Calculated properties

bare Mo(110), one impact of a neutral 25 eV Ne atom, incident along the normal, aimed at a point 0.1 Å from the highest Mo atom, on a line that passes 0.10 Å from Mo at the top and 1.47 Å from Mo 2.1 Å below the top, slab at 0 K
functional: r2SCAN molecular dynamics
remark: one trajectory, not a mean
Ne projectile depth at deepest penetration (from the topmost host atom, positive downward): -1.24 Å
r_min(projectile–Mo) over the trajectory: 1.30 Å
maximum recoil energy E_r,max of Mo slab atoms: 12.03 eV

α-quartz SiO2 [P3221], B on Si's site next to Zr on Si's site, charge 0, spin 1/2, about C1 symmetry, nucleus: B with 4 O at 1.40 to 1.49 Å, part of the defect, 1.48 Å from the atom with the most spin
functional: DFT-HSE06
remark: in a test radical the isotropic part was over 25% off the all-electron value
smallest-magnitude ¹¹B A-tensor principal component: -17.1 MHz
principal ¹¹B hyperfine coupling constant with the second-largest absolute value: -20.3 MHz
largest-magnitude principal value of the ¹¹B hyperfine tensor: -27.1 MHz
core polarisation term of the ¹¹B isotropic HFCC: 1.50 MHz

a-Al2O3/a-InGa3Zn2O8 stack, O atom (bonded to 1 H at 0.98 Å, 1 Ga at 1.91 Å and 1 Zn at 2.04 Å; bonded to the added H; 1.6 Å into the amorphous InGa3Zn2O8 from the interface) at Sn on Ga's site with added H (charge 0; 1.1 Å into the amorphous InGa3Zn2O8 from the interface) in a stack
functional: PBEsol ΔSCF on HSE06 geometries
remark: atoms' shifts narrowly missed their lab check; one small model of the interface
O 1s CLS vs. mean BE inside defect-free a-InGa3Zn2O8: 0.42 eV
initial-state contribution to the O 1s core-level shift relative to the mean line position inside defect-free amorphous InGa3Zn2O8: -0.25 eV
final-state relaxation component of the oxygen 1s photoemission shift from the average line inside the amorphous InGa3Zn2O8 before the defect is introduced: 0.67 eV

monoclinic HfO2 [P21/c], C on O's site next to Y on Hf's site, charge 0, spin 1/2, on the O site with 3 Hf at a mean 2.08 Å, about C1 symmetry, nucleus: O with 1 C at 1.47 Å and 3 Hf at 2.22 Å, 1.47 Å from the atom with the most spin
functional: DFT-HSE06
smallest-magnitude principal value of the ¹⁷O hyperfine tensor: 0.90 MHz
oxygen-17 hyperfine interaction tensor eigenvalue with the middle absolute value: 2.74 MHz
¹⁷O principal hyperfine coupling constant (largest in magnitude): -31.5 MHz
core-polarization contribution to the ¹⁷O isotropic hyperfine coupling constant: 7.71 MHz

amorphous GaZnO_x (Ga/Zn = 5/1), O atom (bonded to 2 Ga and 1 Zn at 1.85 to 2.05 Å), defect-free, quenched sample 6
functional: r2SCAN with semicore states
remark: such values missed their lab check; a learned potential made the glass
¹⁷O QCC (C_Q): 5.11 MHz

(100)-oriented Si0.5Ge0.5 in the 2×1 dimer reconstruction with one chemisorbed H at every dimer atom, Si atom (in Cl3Si; bonded to 3 Cl, and to Si of the surface) of the adsorbed product of the step Si-H* + SiCl4 → Si-SiCl3* + HCl, coverage 0.82 per nm²
functional: HSE06 ΔSCF on r2SCAN+rVV10 geometries
remark: not checked against measurements; one random arrangement of the alloy; the product may have lower forms
Si 2p3/2 XPS peak shift in binding energy, referenced to Si with 4 bonded Cl neighbours in SiCl4 vapour: -3.23 eV

V-doped Σ3 (111)[1-10] symmetric tilt grain boundary of fcc Cu, one solute atom per 0.66 nm²
functional: DFT-r2SCAN
remark: only its sign was checked against measurements
Rice-Wang ΔW_sep per solute, most favorable free-surface site on either side of the fracture (< 0 embrittling): -0.03 eV
ΔW_sep (solute at its lowest-energy fracture-surface site): -0.01 J/m^2

single iron atom on the (110) face of niobium
functional: transition-state theory on PBEsol with r2SCAN+rVV10's prefactor
remark: the same calculation in r2SCAN+rVV10 missed its lab check on barriers; functionals disagree on its spin
hopping rate per path in the easiest direction at 25 °C: 690000 s⁻¹
hopping rate per path in the easiest direction at 100 °C: 1.3e+07 s⁻¹
hopping rate per path in the easiest direction at 250 °C: 3.9e+08 s⁻¹
hopping rate per path in the easiest direction at 400 °C: 2.6e+09 s⁻¹

Ge(110), with one F on each top Ge atom, etch step (*Ge)(*GeF)GeF2 + H2O(g) → (*Ge)GeF2(OH) + *GeHF (H2O breaking the Ge-Ge chain bond; once the site has reacted with 1 F2), 1.36 nm² cell
functional: rev-vdW-DF2//r2SCAN+rVV10
remark: not checked against measurements
pre-reaction adsorption energy (negative = favorable): -0.68 eV
energy change on forming the product from the separated reactants: -0.31 eV

clean As-terminated Si(001)-(2×1), neutral N atom on Si's site, 2.36 nm² cell
functional: rev-vdW-DF2//r2SCAN+rVV10
remark: r2SCAN+rVV10 missed its lab check; includes a rearrangement of the surface
second-layer (first subsurface layer) segregation energy, referenced to the ninth layer, negative if favourable: 0.10 eV
E_seg(9→3), site below a dimer row, negative = favourable: -0.72 eV
segregation energy from the ninth to the fourth atomic layer (between the dimer rows), negative if favourable: 0.21 eV
E_seg, 9th → 4th layer, under a dimer row (negative if favorable): -0.43 eV
segregation energy to the 6th atomic layer from the 9th (negative = energetically favored): 0.02 eV

dissociation of adsorbed Si3H8 into adsorbed SiH3SiHSiH3 and H on the Cl-covered, Si-terminated NbSi2(10-12) surface (9.1 Cl nm⁻²), 1.53 nm² cell
functional: harmonic transition-state theory on r2SCAN+rVV10//rev-vdW-DF2
remark: the same calculation in rev-vdW-DF2 missed its lab check on clean surfaces' barriers; the surface itself rearranges; the layer rearranges into a lower form than its reference; the layer rearranges into a higher form than its reference, and a lower one may exist; the layer has a lower arrangement that the search missed; the barrier may be too high, as the path starts above the reactants' lowest state; the search may have missed a lower arrangement of the layer; may include a further rebuilding of the surface
log10 k_b (s⁻¹ per site, unit coverages) at 300 °C: -3.8

AlN, vacancy–Si complex (V_Al–Si_Al), net spin 3 μB at charge +1 and 2 μB at charge 0
functional: DFT-HSE06
remark: the spin is unsure; such barriers missed their lab check, and real ones can be far lower
classical hole capture barrier at charge 0 from the configuration coordinate diagram: 0.23 eV
Marcus hole-capture barrier, q = 0: 0.25 eV